MnScAlSe4 in No. 156 by r2SCAN+rVV10 → magnetization M 0.0 μB per atom
YThCrCoSi4 in No. 59, (0 1 0) face by DFT (r2SCAN) → work function Φ 3.9 eV
Ni3SnTe4 in No. 164 by r2SCAN+rVV10 → theoretical density 7.80 g/cm3, decomposition energy ΔEd (compound minus competing phases) 128 meV atom⁻¹, cohesion energy 3.67 eV/atom, density of states at the Fermi level 0.37 per eV per atom
ZnAl3O5 in No. 166 by DFT (r2SCAN) → magnetization M 0.0 μB per atom
CaCd2Cl6 in No. 162 by hybrid DFT (HSE06) → calculated direct gap Eg^dir 5.26 eV, calculated Eg^SOC 5.15 eV
As2TeS2 in No. 2 by r2SCAN+rVV10 → calculated direct gap Eg^dir 0.41 eV
RuIrTeO6 in No. 4 by r2SCAN+rVV10 → formation energy per atom -1.1 eV/atom
CeScCdH7 in No. 8 by r2SCAN+rVV10 (remark: the magnetic order is undecided) → magnetization M 0.0 μB per atom
Zr2P4O11F6 in No. 11 by r2SCAN+rVV10 → formation energy per atom -3.0 eV/atom
CaFe4C3 in No. 123 by DFT (r2SCAN) → bulk modulus B 128 GPa
hexagonal cesium nickel fluoride by DFT (r2SCAN) → theoretical density 4.72 g/cm3, decomposition energy ΔEd (compound minus competing phases) 5 meV atom⁻¹, cohesion energy 4.18 eV/atom
Cu4(SO4)Se in No. 2 by r2SCAN+rVV10 → highest magnetic moment on any atom 0.72 μB, magnetization 0.00 T, magnitude of the spin polarization at the Fermi level 0.00 %, lowest energy among non-FM spin configurations, referenced to FM -11 meV per magnetic atom